Computed values

crystal  symmetry  case  functional  remark  theoretical band gap [eV]
Ge3SiC2  Cm  at 5 GPa  hybrid DFT (HSE06)  -  0.00
trigonal LaMnSbO$_6$  P312  biaxially strained by +2% in the (0001) plane  rVV10+U  -  1.71
tetragonal La$_2$Ni$_3$MnPb$_4$  P$\bar{4}$m2  -  hybrid DFT (HSE06)  not the ground state  0.00
trigonal In$_3$Ga$_5$Se$_5$S$_3$  P3m1  under 0.5 GPa pressure  SCAN  -  1.17
orthorhombic Li$_2$MgI$_4$  Cmmm  -  DFT (r2SCAN)  -  3.99
rhombohedral HfZr$_6$N$_7$  R$\bar{3}$m  -  DFT-PBEsol  -  0.00
tetragonal Sn$_4$Ta$_4$TeSe$_3$  I4mm  biaxially strained by +2% in the (001) plane  HSE06+D3(BJ)  -  0.00
La2In2SeS5  Cm  -  HSE06+D3  -  1.23
rhombohedral Cu$_3$VSe$_2$Te$_2$  R3m  -  DFT (LDA)  -  0.59
monoclinic LaPtAu$_2$  C2/c  under 1.5 GPa pressure  hybrid DFT (HSE06)  -  0.00
rhombohedral Cd$_3$ZnS$_2$Te$_2$  R3m  -  hybrid DFT (HSE06)  -  0.96
monoclinic InAl$_2$As$_3$  Cc  -  WC  -  1.11
trigonal Ga$_5$Al$_3$Se$_5$S$_3$  P3m1  -  HSE12  -  1.98
YAlN2  C2/m  -  HSE06@PBE  -  2.11
cubic Cs$_2$LiOsC$_6$N$_6$  Fm$\bar{3}$m  -  DFT (LDA)  -  0.00
rhombohedral InAl$_6$As$_3$Sb$_4$  R3m  lattice fixed to that of InGa$_6$As$_3$Sb$_4$  hybrid DFT (HSE06)  -  0.60
tetragonal NbZn$_2$In  P4/mmm  -  WC  -  0.00
monoclinic Nb$_2$GaCl$_6$  C2/m  -  PBEsol+DMFT  -  0.00
Co3PdPt2  Amm2  on the lattice of Co3PdNi2  hybrid DFT (HSE06)  -  0.00
tetragonal Sc$_2$Bi$_2$TeSe  P4mm  biaxially strained by +1% in the (100) plane  MS1  -  0.00
orthorhombic Cs$_2$Na$_2$HfS$_4$  C222  -  hybrid DFT (HSE06)  -  3.94
orthorhombic BaSrRhH$_5$  Imm2  -1.2% strain applied along the [100] axis  DD-PBE0  -  0.96
NaAgTa2N4  C2  I-4 order  hybrid DFT (HSE06)  -  2.88
trigonal SnSi$_4$C  P3m1  biaxially strained by -3% in the (0001) plane  rev-vdW-DF2  -  0.00
Sr2Co2GeSi  P4mm  -  vdW-DF2  -  0.00
cubic CaHF  P$\bar{4}$3m  -  DFT-PBEsol  -  3.57
tetragonal Sc$_2$Ru$_4$GaIn  P4/mmm  -  vdW-DF2  -  0.00
monoclinic K$_2$TlInSb$_2$  Cm  lattice fixed to that of K$_2$AlInSb$_2$  mBEEF  -  0.28
tetragonal Ag$_4$Cu$_3$Al  I4/mmm  +3.6% strain applied along the [001] axis  DFT (r2SCAN)  -  0.00
tetragonal AgCuInGaSe$_4$  I$\bar{4}$  biaxially strained by +3% in the (100) plane  r2SCAN0  -  1.82
orthorhombic Rh$_4$CuAl$_3$  Pmmm  under 1.5 GPa pressure  AM05+SOC  -  0.00
MgCd2Sn3O6  P4mm  -  DFT (r2SCAN)  -  0.15